| formula | space group | functional | result |
|---|---|---|---|
| Cu$_3$Sn | Cmcm | r²SCAN | root mean square displacement (RMSD) of Cu along the crystallographic a axis at 298 K 0.107 angstrom; rms vibrational amplitude of Cu in the b direction at 298 K 0.112 angstrom; root mean square atomic displacement (Cu, ∥ c, 298 K) 0.091 angstrom; root mean square displacement (RMSD) of Sn along the crystallographic a axis at 298 K 0.081 angstrom; rms vibrational amplitude of Sn in the b direction at 298 K 0.087 angstrom; root mean square atomic displacement (Sn, ∥ c, 298 K) 0.087 angstrom |
| Ra$_3$TiS$_5$ | I4/mcm | r2SCAN+rVV10 | root mean square atomic displacement (Ra, ∥ c, 298 K) 0.112 angstrom; root mean square atomic displacement (Ra, ⊥ c, 298 K) 0.106 angstrom; root mean square atomic displacement (Ti, ∥ c, 298 K) 0.079 angstrom; root mean square atomic displacement (Ti, ⊥ c, 298 K) 0.093 angstrom; root mean square atomic displacement (S, ∥ c, 298 K) 0.122 angstrom; root mean square atomic displacement (S, ⊥ c, 298 K) 0.122 angstrom |